{"compound": "Sr₂Au₃Ag(010) surface", "space_group": "Cm, no. 8", "system": "9.4 Å film", "method": "r²SCAN+SOC", "work function [eV]": 3.37}
{"compound": "HfFeIrGa(110) surface", "space_group": "F-43m, no. 216", "system": "8.7 Å film", "method": "HSE03", "remark": "doubtful: this k-mesh is coarse for a metal", "work function [eV]": 4.43}
{"compound": "Hf₃CoNi₂Al₃", "space_group": "P-62m, no. 189", "method": "BLYP", "ΔHf [eV per atom]": -0.63}
{"compound": "ZnCd₅S₂SeTe₃", "space_group": "Cm, no. 8", "method": "revPBE0", "remark": "doubtful: it includes the strain energy of another functional's geometry", "energy of mixing ΔE_mix (reference states: Cd₆S₂SeTe₃ and Zn₆S₂SeTe₃, both in space group Cm) [meV/atom]": 7.235}
{"compound": "h-TiAl₂", "method": "optB88-vdW", "electronic density of states near the Fermi level (within about 0.4 eV) [states/eV per atom]": 0.484}
{"compound": "Hf₂VS₂Se₄", "space_group": "Cm, no. 8", "method": "r²SCAN+D3(BJ)", "electronic density of states near the Fermi level (within about 0.2 eV) [states/eV per atom]": 0.360, "near-EF spin polarization [%]": 65.86, "largest on-site spin moment [μ_B]": 1.418}
{"compound": "Cs₂Ga₂As₂O", "system": "(110) slab, about 8 Å thick (on the ordered crystal's own axes), with Tl for the outermost Cs", "method": "TASK", "ionization energy [eV]": 4.55}
{"compound": "ordered GaP₀.₁₂₅As₀.₈₇₅", "space_group": "P2, no. 3", "system": "In_Ga (site 3 of 4), 1 in 16", "method": "r²SCAN+D4", "ΔE_sub [eV]": 0.31}
{"compound": "SrSn₂Ge₂", "system": "(11-20) slab, about 10 Å thick (on the ordered crystal's own axes)", "method": "SOGGA", "work function [eV]": 3.77}
{"compound": "Mg₅Zr₄", "system": "(101) slab, about 8 Å thick ({103} on the underlying tetragonal axes), with In for the outermost Mg", "method": "r²SCAN", "work function [eV]": 3.92}
{"compound": "ordered Ba₃Hf₁.₅Zr₀.₅O₇", "space_group": "Amm2, no. 38", "method": "GGA-PBEsol", "ΔHf [eV per atom]": -3.37}
{"compound": "Ta₃V₃RhNi", "space_group": "R3, no. 146", "method": "MS-B86bl", "electronic density of states near the Fermi level (within about 0.4 eV) [states/eV per atom]": 0.973, "energy of mixing ΔE_mix (reference states: V₆RhNi and Ta₆RhNi, both in space group Pm-3) [meV/atom]": 18.05}
{"compound": "MgLa₂ZrO₆(010) surface", "space_group": "P2₁/c, no. 14", "system": "5.8 Å film", "method": "HSE", "calculated direct band gap [eV]": 4.519}
{"compound": "Mg₂ZrFeRh₄", "space_group": "P4/mmm, no. 123", "method": "DFT-LDA", "electronic density of states near the Fermi level (within about 0.4 eV) [states/eV per atom]": 0.420, "near-EF spin polarization [%]": -13.54, "largest on-site spin moment [μ_B]": 3.143}
{"compound": "Ta₂NbSb", "space_group": "P4₂/mmc, no. 131", "system": "Ti_Nb, 1 in 8", "method": "OFR2", "remark": "doubtful: it includes the strain energy of another functional's geometry", "ΔE_sub [eV]": -0.02}
{"compound": "Al₅AsTe₂Se₂", "space_group": "Immm, no. 71", "method": "GGA-PBEsol", "remark": "doubtful: the cell and its end members may not have kept one structure", "energy of mixing ΔE_mix (reference states: Al₅AsSe₄ and Al₅AsTe₄, both in space group Immm) [meV/atom]": 19.20}
{"compound": "Sn₂Si₄CGe₅", "space_group": "R3, no. 146", "method": "MACE-MPA-0 (machine-learned potential)", "K0 [GPa]": 54}
{"compound": "Mg₃Y₃Cu₂Zn", "space_group": "P31m, no. 157", "system": "Ni_Cu, 1 in 6", "method": "HSE", "electronic density of states near the Fermi level (within about 0.4 eV) [states/eV per atom]": 0.592}
{"compound": "In₂AlAs₂Sb", "space_group": "I-4m2, no. 119", "system": "S_As, 1 in 10", "method": "DFT-LDA", "remark": "doubtful: it includes the strain energy of another functional's geometry", "ΔE_sub [eV]": -0.37}
{"compound": "TlHfSe₂Cl(001) surface", "space_group": "P2₁/m, no. 11", "system": "8.5 Å film", "method": "N12", "remark": "doubtful: it includes the strain energy of another functional's geometry", "surface formation energy [J m-2]": 0.03}
{"compound": "TaTe₄", "space_group": "C2/c, no. 15", "system": "Rh_Ta, 1 in 6", "method": "GGA-PBEsol", "remark": "doubtful", "ΔE_sub [eV]": 1.90}
{"compound": "NiSi", "space_group": "Pmmn, no. 59", "system": "Ga_Ni, 1 in 16", "method": "WC", "electronic density of states near the Fermi level (within about 0.4 eV) [states/eV per atom]": 0.355}
{"compound": "NbMoSi₂C₄", "space_group": "P3m1, no. 156", "system": "Ta_Mo, 1 in 4", "method": "PBEsol+DMFT", "largest long-lived d-shell local moment in the paramagnetic state [μ_B]": 0.145, "largest instantaneous d-shell moment m_inst [μ_B]": 1.743}
{"compound": "Cs2LuAgF6", "space_group": "Fm-3m", "system": "(110) surface, 6.4 Å film", "method": "r²SCAN", "surface formation energy [J m-2]": 0.33}